DFT results

| Formula | Case | Functional | Remark | Result |
|---|---|---|---|---|
| Ru(0001) (clean surface) | F atom (bonded to 3 Ru of the surface; one of 2 alike) of reacted NF3 (split into N (on Ru) and 3 × F (on Ru)), areal coverage of 0.99 per square nanometer | RPBE ΔSCF on r2SCAN+rVV10 geometries | not checked against measurements; other products may be lower | F 1s core-electron binding energy shift (ΔCEBE) relative to F bound to N in an isolated NF₃ molecule once the adsorbate-free substrate's work function is added -6.58 eV |
| uncovered (111) face of CoSi₂ with a terminal silicon–cobalt–silicon trilayer | F atom (bonded to Si of the surface; one of 3 alike) of reacted ClF3 (split into Cl (on Si) and 3 × F (on Si)), areal coverage of 0.91 per square nanometer | r2SCAN ΔSCF on r2SCAN+rVV10 geometries | not checked against measurements; other products may be lower | ΔEB(F 1s) vs. the mean for inequivalent Cl-bound F in ClF₃(g) after adding the work function Φ of the adsorbate-free surface -2.87 eV; initial-state part of the F 1s shift (relative to F bonded to Cl in gaseous ClF3, the mean over its unlike such atoms, after adding the adsorbate-free surface's work function) -1.03 eV; final-state (screening) part of the F 1s shift (relative to F bonded to Cl in gaseous ClF3, the mean over its unlike such atoms, after adding the adsorbate-free surface's work function) -1.84 eV |
| α-cristobalite SiO2(101) with 4.9 single silanols per nm² | F atom (in a molecule with no bond to the surface; bonded to C; one of 3 alike) of intact adsorbed CF3COOH, coverage 0.61 per nm² | PBEsol ΔSCF on r2SCAN+rVV10 geometries | not checked against measurements | F 1s binding energy shift relative to F bonded to C in gas-phase CF₃COOH -0.45 eV |
| β-Si3N4(0001) with 6.0 NH2 and 6.0 NH per nm² | F atom (in F5W; bonded to W; F-W 1.90 Å; one of 4 alike) of the adsorbed product of the step N-H* + WF6 → N-WF5* + HF, coverage 0.67 per nm² | PBEsol ΔSCF on r2SCAN+rVV10 geometries | not checked against measurements; the product may have lower forms | F 1s binding energy shift relative to F bonded to W in gas-phase WF₆ -4.93 eV |
| bare monoclinic HfO2(001) | F atom (in F5W; bonded to W, and to Hf of the surface; F-W 2.12 Å, F-surface Hf 2.10 Å) of reacted WF6 (split into F5OW (with O from the slab, on Hf) and F (on Hf)), coverage 0.95 per nm² | PBEsol ΔSCF on r2SCAN+rVV10 geometries | not checked against measurements; the surface is metastable, as it has a lower form; other products may be lower | F 1s binding energy shift relative to F bonded to W in gas-phase WF₆ -1.80 eV |
| 4H-SiC | pair made of F replacing C and P replacing C (F_{C}–P_{C}), 4H polytype, charge 0, on the C site with 4 Si at 1.89 Å, atom: F with 1 Si at 1.60 Å, part of the defect | r2SCAN ΔSCF | such values missed their lab check, which had only other elements | F 1s XPS chemical shift vs. F on the C site (q = +1) -1.46 eV; initial-state F 1s binding-energy shift with respect to the F_C defect with charge +1 -1.55 eV; final-state screening term in ΔEB(F 1s) relative to F_C(q = +1) 0.09 eV |
| clean RuAl(110) slab | F atom (bonded to C; one of 3 alike) of intact adsorbed CF3COOH, areal coverage of 1.00 per square nanometer | RPBE ΔSCF on r2SCAN+rVV10 geometries | not checked against measurements | F 1s core-electron binding energy shift (ΔCEBE) relative to F bound to C in an isolated CF₃COOH molecule once the adsorbate-free substrate's work function is added -2.07 eV |
| bare C54-TiSi2(001) | F atom (bonded to C, and to Ti of the surface; F-C 1.33 Å, F-surface Ti 2.41 Å) of intact adsorbed hexafluorobutadiene, coverage 0.64 per nm² | PBEsol ΔSCF on r2SCAN+rVV10 geometries | not checked against measurements; the thin slab distorts; the surface is metastable, as it has a lower form; at best metastable, as a reacted form is lower | F 1s CLS w.r.t. C-bound F in C₄F₆(g) (heavy-neighbour distance 1.31 Å, adsorbate-free surface WF added) -1.92 eV |